ωB97M-V//ωB97X-D3(BJ) run on gaseous ZrCp⁺, cation of: (cyclopentadienyl)zirconium finished: multiplicity of the most stable spin state = 3
PBEsol run on 8-formula-unit anatase TiO2 cell containing 2 Mg_Ti and 2 oxygen vacancies (V_O), stress-free P21 structure, lowest-energy arrangement identified, parent anatase axes, a ≤ b (remark: the same calculation in r2SCAN+rVV10 missed its lab check; the anatase cell is probably only metastable; the anatase cell is partly reconstructed) finished: ω_soft (E ∥ a) = 414 1/cm, frequency of the b-polarised soft phonon = 166 1/cm, frequency of the soft mode polarized along c = 245 1/cm, soft-mode dielectric strength normalised to the sum over all polar phonons (E ∥ a) = 0.14, soft-mode fraction of the ionic dielectric tensor component ε_ion,bb = 0.14, soft-mode fraction of the ionic dielectric constant along c = 0.12